## m-Hf0.5Zr0.5O2 (001) slab in vacuum (P21/c, 4 cation layers), alternating Hf and Zr planes, 2 O per surface per 27 Å² cell replaced by 2 F each
r2SCAN+rVV10 results
remark: not checked against measurements
mean bond length of F bound to 1 cation (at the face with the higher vacuum level): 1.89 Å
mean Bader charge of F bound to 1 cation (at the face with the higher vacuum level): -0.66 e
mean bond length of fluorine with 2 cation neighbours on the face of higher vacuum level E_vac: 2.08 Å
average net Bader charge of F with 2 cation neighbors at the face with the higher E_vac: -0.74 e
mean bond length of oxygen with 3 cation neighbours on the face of higher vacuum level E_vac: 2.09 Å
average net Bader charge of O with 3 cation neighbors at the face with the higher E_vac: -1.30 e